DFT results

- Ge6SiC in R3m, -1% uniaxial strain along [0001]: DFT-r2SCAN cell volume per atom 19.6 Å^3/atom
- SrCaZn₂Te₂O₁₀ in C2: SevenNet-0 (machine-learned potential) cell volume per atom 13.9 Å^3/atom
- zincblende MgSe, applied [001]–[110] shear of +3.6%: DFT-r2SCAN energy relative to the unstrained structure 2.857 meV atom⁻¹, σ_shear 0.958 GPa
- In₄GaAsBi₄ in Imm2: r²SCAN+D3(BJ) average DOS within approximately ±0.2 eV of the Fermi level 0.054 states/eV per atom